First-principles data

The reaction Si2H6(g) → Si2H5* + H* (dissociative adsorption) at facing atoms of two dimer rows (bare Si and bare Si) on clean Si(001)-2×1 (2.36 nm² cell) was studied in transition-state theory on r2SCAN+rVV10 (remark: this method missed its lab check on barriers; a state with two lone dangling bonds may have a lower, spin-polarized form; the saddle may be that of another motion), where its base-10 logarithm of the per-site rate (s⁻¹, per free site) of barrier crossing from the gas at 1 Torr and 600 °C equals 4.6, its base-10 logarithm of the per-site rate (s⁻¹, per free site) of barrier crossing from the gas at 1 Torr and 800 °C equals 4.1 and its base-10 logarithm of the per-site rate (s⁻¹, per free site) of barrier crossing from the gas at 1 Torr and 1000 °C equals 3.8.
Within transition-state theory on rev-vdW-DF2//r2SCAN+rVV10, the reaction O-H* + Si2Cl6 → O-SiCl3* + SiHCl3 (first ligand exchange; SiCl3 = trichlorosilyl) on OH-terminated α-cristobalite SiO2(101) with 4.9 OH nm⁻² as single silanols (cell area 1.63 nm²) (remark: r2SCAN+rVV10 missed its lab check on barriers; a higher saddle may lie on the way) is found to have a log10 reaction rate (s⁻¹ per free site, from the gas, 1 Torr, 100 °C) of -13.0, a log10 reaction rate (s⁻¹ per free site, from the gas, 1 Torr, 200 °C) of -10.3, a log10 reaction rate (s⁻¹ per free site, from the gas, 1 Torr, 300 °C) of -8.6, a log10 reaction rate (s⁻¹ per free site, from the gas, 1 Torr, 400 °C) of -7.3, a log10 of the first-order rate constant in s⁻¹ for barrier crossing from the adsorbed state at 100 °C of -6.8 and a log10 of the first-order rate constant in s⁻¹ for barrier crossing from the adsorbed state at 200 °C of -2.9.